Simulation summary

| Crystal | Space group | System | Theory | Result |
|---|---|---|---|---|
| BaLa2Ir | R-3m | +0.5% equibiaxial strain in (0001) | r2SCAN+SOC | atomic volume 41.7 Å^3/atom |
| Sc2TiC3 | P-3m1 | - | r2SCAN meta-GGA | average DOS within approximately ±0.2 eV of the Fermi level 0.504 states/eV per atom |
| Hf2TeOH2Br2 | Pm | - | r2SCAN+D3(BJ) | calculated bandgap 1.47 eV |
| C6H5FN2 | P-1 | - | rVV10 | calculated minimum direct band gap 3.482 eV |